First-principles data

ruthenium monoaluminide [Pm-3m], Sc solute, Δμi ≤ 0 and vacancy E_f ≥ 0 as the only bounds on the rich limits, no limits from other compounds by RPBE on r2SCAN geometries (remark: the same calculation in r2SCAN missed its lab check; this route is in doubt) -> equilibrium activation energy Q for diffusion via Ru vacancies in the Ru-rich limit, measured from its lowest-energy site 4.78 eV, Q (V_Al mechanism, equilibrium, Ru-rich, from the most stable site) 5.16 eV, Q (V_Ru mechanism, equilibrium, Al-rich, from the most stable site) 2.27 eV, equilibrium activation energy Q for diffusion via Al vacancies in the Al-rich limit, measured from its lowest-energy site 7.73 eV
RuTi [Pm-3m], dissolved Os, rich limits set by the pure elements or spontaneous vacancies, ignoring other compounds by PBEsol on r2SCAN geometries (remark: the same calculation in r2SCAN missed its lab check) -> equilibrium activation energy Q for diffusion via Ru vacancies in the Ru-rich limit, measured from its lowest-energy site 7.73 eV, Q (V_Ru mechanism, equilibrium, Ti-rich, from the most stable site) 6.22 eV
Ru2Al3 [I4/mmm], Ga solute, Δμi ≤ 0 and vacancy E_f ≥ 0 as the only bounds on the rich limits, no limits from other compounds by RPBE on r2SCAN geometries (remark: the same calculation in r2SCAN missed its lab check; this route is in doubt) -> equilibrium activation energy Q for diffusion via Ru vacancies in the Ru-rich limit, measured from its lowest-energy site 7.27 eV, Q (V_Al mechanism, equilibrium, Ru-rich, from the most stable site) 2.53 eV, Q (V_Ru mechanism, equilibrium, Al-rich, from the most stable site) 3.32 eV, equilibrium activation energy Q for diffusion via Al vacancies in the Al-rich limit, measured from its lowest-energy site 4.18 eV
ruthenium monosilicide [Pm-3m], Li solute, Δμi ≤ 0 and vacancy E_f ≥ 0 as the only bounds on the rich limits, no limits from other compounds by PBEsol on r2SCAN geometries (remark: the same calculation in r2SCAN missed its lab check; this route is in doubt) -> equilibrium activation energy Q for diffusion via Ru vacancies in the Ru-rich limit, measured from its lowest-energy site 7.75 eV, Q (V_Ru mechanism, equilibrium, Si-rich, from the most stable site) 4.99 eV